DFT results

With DFT-PBEsol, we obtain for monoclinic Bi4LaO9Sc in #8 an avg. 1NN shell distance (Bi site) of 2.472 Å.